monoclinic Ga2BeO4 [No. 11], under biaxial strain of +1.2% in the (001) plane by GGA-PBE → theoretical smallest direct gap 2.695 eV
monoclinic Cu7AuO4 [No. 12] by GGA-PBE → density 6.951 g/cm³, mean distance to the nearest neighbour 1.889 Å, lattice constant a 6.235 Å, lattice constant b 6.150 Å
trigonal GaIn2P2As [No. 156] by DFT-LDA → theoretical band gap 0.00 eV
rhombohedral NbTaAg2O6 [No. 146], under biaxial strain of +4.5% in the (0001) plane, other dimensions fixed by MACE-MPA-0 (machine-learned potential) → energy relative to the unstrained cell 35.97 meV/atom, mean in-plane stress, positive in tension 8.025 GPa
rhombohedral SnMg2SiO6 [No. 146] by r2SCAN+rVV10 → electron effective mass 0.40 m_e
WTiV2Si4 [Pmm2], -0.75% biaxial strain in the (100) plane by GGA-PBEsol → volume 13.6 Å³/atom
SnPbO2, two-dimensional crystal by DFT-LDA → hole mass (harmonic mean over directions) 3.734 m_e
rhombohedral Al2GaIn2Sb5 [No. 160], -0.5% [1-100] uniaxial strain by GGA-PBE → lattice constant a 4.502 Å, lattice constant c 55.45 Å, density 4.907 g/cm³, mean distance to the nearest neighbour 2.727 Å, shortest distance from Ga to its first shell of neighbours 2.690 Å, longest distance from Ga to its first shell of neighbours 2.740 Å
rhombohedral BiFeO3 [R3c], at 5 GPa by GGA-PBE → lattice constant a 5.565 Å, lattice constant c 13.63 Å, density 8.523 g/cm³, mean distance to the nearest neighbour 2.021 Å, shortest distance from O to its first shell of neighbours 1.944 Å, longest distance from O to its first shell of neighbours 2.433 Å [measured: BiFeO3 (R3c) at ambient pressure: density 8.38 g/cm³ (bulk); BiFeO3 (rhombohedral, R3c) at ambient pressure: a = 5.578, c = 13.862 Å (powder, XRD Rietveld)]
Ge3Si11 [Imm2], at 1.5 GPa by GFN1-xTB (tight binding) → theoretical smallest direct gap 0.373 eV
rhombohedral Ga2TeSe [No. 160], under biaxial strain of -3.6% in the (0001) plane by r2SCAN+D3(BJ) → lowest optical phonon at the zone centre (negative if imaginary) 55.90 cm⁻¹
Ga6P5As [Pmm2] by DFT-LDA → volume 20.1 Å³/atom